Computed values

Formula  Case  Method  Remark  Energy of the final state relative to the neutral dangling bond alone and H2O in the gas [eV]
Ge•(Si₂Ge) dangling bond near the relaxed Si0.25Ge0.75(001)/SiO2 boundary  0.9 Å into the Si0.25Ge0.75 from interface 1, total charge 0, reaction: Ge• + H2O → Ge-OH + H  RPBE  one path at one site in one model; the released atom ends up bonded, not free; the products have a lower arrangement; not checked against measurements  0.89
three-coordinated Si bonded to one Ge, one O and one Si near the interface of HfO2/SiO2 on Si0.75Ge0.25(001) biaxially strained to Si  0.6 Å into the Si0.75Ge0.25 from interface 1, the upper (001) face of Si0.75Ge0.25 against SiO2, total charge 0, reaction: Si• + H2O → Si-OH + H  r2SCAN  one path at one site in one model; the released atom ends up bonded, not free; an end point may not be fully relaxed; the products have a lower arrangement; not checked against measurements  -0.38
dangling bond of N3≡Ga• type near the GaN(1-100)/SiO2 interface  0.7 Å into the GaN from interface 2, total charge 0, reaction: Ga• + H2O → Ga-OH + H  r2SCAN  one path at one site in one model; not checked against measurements  1.25
silicon dangling bond back-bonded to three O atoms near the interface of nitrided SiO2 on Si0.75Ge0.25(110) strained to the Si lattice  6.1 Å into the amorphous SiO2 from interface 1, total charge 0, reaction: Si• + H2O → Si-OH + H  HISS  one path at one site in one model; the bonds that change differ from those named; only one step of a longer route, starting from an intermediate; the products have a lower arrangement; not checked against measurements  -0.64